Simulation summary

At the r2SCAN+rVV10 level, Mo(C6H6)2 adsorbed on amorphous HfO2 with 6.7 OH per nm² (1.19 nm² cell) (remark: one patch of a glass that a learned potential made) shows a d(H_ads–Hf_surf), shortest of 2.94 Å and a total Bader charge of the adsorbed molecule of 0.03 e.